First-principles data

Within the study of doping limits (r2SCAN+rVV10, against HSE06's band edges), HgAg<sub>2</sub>GeTe<sub>2</sub>S<sub>2</sub> in Pmn2<sub>1</sub> is found to have a p-type doping limit above the valence-band top of 0.28 eV and a n-type doping limit below the conduction-band bottom of 0.361 eV.

Within the study of doping limits (r2SCAN+rVV10, against HSE06's band edges), AlZn<sub>2</sub>O<sub>2</sub>N in Pca2<sub>1</sub> is found to have a p-type doping limit above the valence-band top of 1.92 eV and a n-type doping limit below the conduction-band bottom of 0.31 eV.

InHg<sub>2</sub>CuSe<sub>4</sub> in I-42m was studied in the study of doping limits (r2SCAN, against HSE06's band edges), where its p-type doping limit above the valence-band top equals 0.26 eV and its n-type doping limit below the conduction-band bottom equals -0.577 eV.

Pr<sub>2</sub>CN<sub>3</sub>Br in Cmmm was studied in the study of doping limits (r2SCAN, against HSE06's band edges), where its p-type doping limit above the valence-band top equals 0.56 eV.

Within the study of doping limits (r2SCAN+rVV10, against HSE06's band edges), Ge<sub>3</sub>TeSe<sub>2</sub> in C2/m is found to have a p-type doping limit above the valence-band top of -1.52 eV, a n-type doping limit below the conduction-band bottom of 0.32 eV and a lower doping limit of -1.52 eV.

Within the study of doping limits (r2SCAN, against HSE06's band edges), CdGa4Sb4S in Cm is found to have a p-type doping limit above the valence-band top of -0.42 eV, a n-type doping limit below the conduction-band bottom of 0.04 eV and a higher doping limit of 0.04 eV.

GaAlSb2 in P-4m2 was studied in the study of doping limits (r2SCAN+rVV10, against HSE06's band edges), where its p-type doping limit above the valence-band top equals -0.65 eV and its n-type doping limit below the conduction-band bottom equals -0.25 eV.

Ba2MgTeO6 in Fm-3m was studied in the study of doping limits (r2SCAN, against HSE06's band edges), where its p-type doping limit above the valence-band top equals 0.72 eV.

ZrZnN<sub>2</sub> in Pna2<sub>1</sub> was studied in the study of doping limits (r2SCAN, against HSE06's band edges), where its p-type doping limit above the valence-band top equals 1.46 eV, its n-type doping limit below the conduction-band bottom equals 1.29 eV and its lower doping limit equals 1.29 eV.

Within the study of doping limits (r2SCAN+rVV10, against HSE06's band edges), In<sub>5</sub>P<sub>3</sub>Te<sub>3</sub> in Pc is found to have a p-type doping limit above the valence-band top of -0.08 eV and a n-type doping limit below the conduction-band bottom of -0.296 eV.

Within the study of doping limits (r2SCAN+rVV10, against HSE06's band edges), rhombohedral As<sub>2</sub>Te<sub>3</sub> is found to have a p-type doping limit above the valence-band top of -0.02 eV and a n-type doping limit below the conduction-band bottom of 0.28 eV.

Within the study of doping limits (r2SCAN, against HSE06's band edges), orthorhombic ZnSb in Pbca is found to have a p-type doping limit above the valence-band top of -0.58 eV and a n-type doping limit below the conduction-band bottom of 0.11 eV.

Within the study of doping limits (r2SCAN, against HSE06's band edges), Sc3AlO6 in Ia-3 is found to have a p-type doping limit above the valence-band top of 0.75 eV and a n-type doping limit below the conduction-band bottom of -0.08 eV.

Within the study of doping limits (r2SCAN, against HSE06's band edges), Ho2Ge2O7 in P41212 is found to have a p-type doping limit above the valence-band top of 1.89 eV and a n-type doping limit below the conduction-band bottom of 0.93 eV.